First-principles data

compound  symmetry  method  remark  enthalpy of formation [eV/atom]
V2CSi  Pmn21, #31  r²SCAN+SOC  -  -0.4
Ga5P2Sb3  I-4m2, #119  LDA  doubtful: it includes the strain energy of another functional's geometry  -0.2
Sc2Si  P-3m1  HSE06+D3(BJ)  -  -0.2
In2Ga3AsBi4  R3m, #160  TPSS  doubtful: it includes the strain energy of another functional's geometry  0.0
MoCuPt  I4mm, #107  vdW-DF-cx  doubtful: it includes the strain energy of another functional's geometry  -0.1
CaAlGa3O7  P1  GGA-PBEsol  -  -2.4
AgCuZnSiSe4  I-4, #82  r²SCAN+D4  -  -0.4
GaB2N2P  I-4m2, #119  LDA  -  -0.5